| Formula | Space group | Functional | Net magnetic moment [μB/atom] |
|---|---|---|---|
| RbPdNbS3 | Cmcm | r2SCAN | 0.00 |